| Formula | Space group | System | Theory | Remark | Result |
|---|---|---|---|---|---|
| cubic SrHF | F-43m, #216 | +1.5% biaxial strain parallel to (001) | PBEsol | - | energy relative to the unstrained cell 2.013 meV/atom; mean in-plane stress, positive in tension 1.566 GPa |
| TiN | - | -1.5% uniaxial deformation along [001] | MEAM (force field) | - | energy relative to the unstrained cell 4.292 meV/atom; uniaxial stress, positive in tension -9.837 GPa |
| monoclinic Au4Ag | C2/m, #12 | +1% uniaxial deformation along [010] | EAM (force field) | - | energy relative to the unstrained cell 0.444 meV/atom; uniaxial stress, positive in tension 0.821 GPa |
| monoclinic Rb2MoO4 | - | +0.75% uniaxial deformation along [100] | PBE | doubtful: it includes the strain energy of another functional's geometry | energy relative to the unstrained cell -0.643 meV/atom |
| trigonal Co3Pd | P-3m1, #164 | -1.5% uniaxial deformation along [0001] | PET-OMat-S (machine-learned potential) | - | energy relative to the unstrained cell 2.172 meV/atom; uniaxial stress, positive in tension -3.857 GPa |
| Mo3CrN4 | P2/m | +1% biaxial strain in the (001) plane | PET-OMat-S (machine-learned potential) | - | energy relative to the unstrained cell 3.086 meV/atom; mean in-plane stress, positive in tension 4.994 GPa |
| CdTe | - | +0.5% biaxial strain parallel to (110) | PBEsol | - | energy relative to the unstrained cell 0.269 meV/atom; mean in-plane stress, positive in tension 0.331 GPa |
| SrAg2Si2 | I4/mmm | +1% biaxial strain in the (001) plane | PET-MAD-S 1.6 (machine-learned potential) | - | energy relative to the unstrained cell 1.387 meV/atom; mean in-plane stress, positive in tension 1.086 GPa |
| trigonal MoSeTe | P-3m1, #164 | -1.2% biaxial strain parallel to (0001) | PET-OMAD-S+D3(BJ) (machine-learned potential) | - | energy relative to the unstrained cell 3.516 meV/atom; mean in-plane stress, positive in tension -2.294 GPa |
| trigonal Ga5AlN6 | P31m, #157 | +1.5% biaxial (0001) strain at constant perpendicular cell length | GFN1-xTB (tight binding) | - | energy relative to the unstrained cell 4.216 meV/atom; mean in-plane stress, positive in tension 3.337 GPa |
| tetragonal WTeMo2O12 | P4, #75 | -0.75% biaxial strain parallel to (100) | PET-OMat-S (machine-learned potential) | - | energy relative to the unstrained cell 1.367 meV/atom; mean in-plane stress, positive in tension -2.163 GPa |
| ε-Cu3Sn | Pmmn | +2.4% biaxial strain in the (001) plane | SevenNet-l3i5 (machine-learned potential) | - | energy relative to the unstrained cell 4.455 meV/atom; mean in-plane stress, positive in tension 1.997 GPa |
| wurtzite AlSb | P63mc | -0.5% biaxial strain in the (11-20) plane | WC | - | energy relative to the unstrained cell 0.501 meV/atom; mean in-plane stress, positive in tension -0.550 GPa |
| rhombohedral Li5NCl2 | R-3m, #166 | +1.5% axial strain along [1-100] at fixed cross-section | PBEsol | - | energy relative to the unstrained cell 0.774 meV/atom; uniaxial stress, positive in tension 1.216 GPa |
| orthorhombic BiInO3 | Pnma, #62 | +1% biaxial strain parallel to (001) | PBE | - | energy relative to the unstrained cell 1.594 meV/atom; mean in-plane stress, positive in tension 1.999 GPa |
| tetragonal MnCo4Ni3 | P-4m2, #115 | -1.6% biaxial strain parallel to (100) | PET-OMat-S (machine-learned potential) | - | energy relative to the unstrained cell 3.718 meV/atom; mean in-plane stress, positive in tension -3.595 GPa |